Computed values

bare amorphous InGaZnO4, surface In atom (bonded to 3 O; 1.3 Å below the adsorbate-free surface's top heavy atom) beside reacted Si2H6 (split into H3OSi (with O from the slab, with no bond to the surface) and SiH3 (on O)), coverage 0.86 per nm² by PBEsol ΔSCF on r2SCAN+rVV10 geometries (remark: its lab check passed, but had no case like this; one small patch, and a learned potential made the glass; its calibration, in a metal, may not carry over; other products may be lower) => In 3d5/2 core ionization energy (relative to the vacuum level of the surface with no adsorbate, calibrated using one experimental peak) 450.03 eV